Computed values

Compound	Space group	Case	Theory	Result
GdPt$_2$In(10$\bar{1}$0) surface	No. 194	7.9 Å film	HISS	N(E) within ~0.2 eV of E$_F$ 0.378 states/eV per atom; spin polarization near E$_F$ -3.00 %; largest atomic spin magnetic moment 7.159 μB
TiMo5Ge2	P-4m2	neutral Mo vacancy (next to 4 Ge, 8 Mo and 2 Ti), 32-atom cell	DFT-r2SCAN	N(E) within ~0.4 eV of E$_F$ 0.540 states/eV per atom
ZrAuGa	-	slab cut parallel to the (11$\bar{2}$0) plane, about 9 Å thick, with Ag for the outermost Au	DFT-r2SCAN	N(E) within ~0.2 eV of E$_F$ 0.865 states/eV per atom
ordered HgS$_{0.75}$Te$_{0.25}$	No. 31	-	Stillinger-Weber (force field)	cell volume per atom 27.0 A^3/atom